When InAlP2 (P-4m2) (under uniaxial strain of +2.4% in the [001] direction) is calculated with PBEsol, the low-frequency dielectric constant is 12.2.
We ran PBEsol on MgZnO2 (P4mm) (-1.5% uniaxial strain along [001]) and found that its low-frequency dielectric constant is 16.0.
Experiment gives Hf0.5Zr0.5O2 (alloy, Pca21) a static permittivity of 36 (10 nm film, 1 kHz, zero bias, oxygen-rich (10 s ozone dose), ferroelectric, small-signal capacitance). We ran PBEsol on hafnium zirconate (P-4m2) (under uniaxial strain of -3% in the [001] direction) and found that its low-frequency dielectric constant is 42.0.
When MgTe (P63mc) is measured, the static permittivity is 6.1 (β, wurtzite). We ran r2SCAN on wurtzite magnesium telluride (P63mc) and found that its low-frequency dielectric constant is 7.3.
When unstrained MgS (rock salt, Fm-3m) is measured, the static permittivity is 11. When rocksalt magnesium sulphide (Fm-3m) (-2% biaxial strain parallel to (001)) is calculated with LDA, the low-frequency dielectric constant is 13.4.
In the lab, unstrained ZrO2 (tetragonal, P42/nmc) shows a static permittivity of 26 (ceramic, 298 K, at 100 kHz). We ran PBEsol on t-zirconium oxide (under uniaxial strain of +2% in the [100] direction) and found that its low-frequency dielectric constant is 107.9.
We ran r2SCAN on LiBiO3 (R-3) and found that its low-frequency dielectric constant is 13.3.
When GeSiC2 (P-6m2) (under uniaxial strain of +1% in the [0001] direction) is calculated with PBE+D3(BJ), the low-frequency dielectric constant is 15.0.
When Sc2GaAlN4 (R3m) (external pressure of 6 GPa) is calculated with PBE, the low-frequency dielectric constant is 42.4.
When BP (F-43m) is measured, the static permittivity is 11 (zincblende, 300 K). When zincblende boron monophosphide (F-43m) is calculated with PBEsol, the low-frequency dielectric constant is 9.5.
When MgZn3O4 (I-42m) (-0.75% biaxial strain parallel to (001)) is calculated with PBE (remark: doubtful), the low-frequency dielectric constant is 8.9.
When MgO (Fm-3m) is measured, the static permittivity is 9.8 (at 10 GHz). When magnesia (F-43m) is calculated with PBE, the low-frequency dielectric constant is 6.0.